Simulation summary

Compound; Symmetry; Theory; Result
MgSc2HfO6; R-3; HSEsol; "elastic stiffness c13 42.53 GPa; elastic stiffness c33 152.9 GPa; elastic stiffness c44 45.36 GPa; Poisson's ratio (Voigt–Reuss–Hill average) 0.249; aggregate compressional wave velocity VP 6.582 km s⁻¹; vt (polycrystal) 3.805 km s⁻¹"
Sn3PbSe2Te2; Fmm2; PET-OMat-S (machine-learned potential); heat of formation -0.37 eV per atom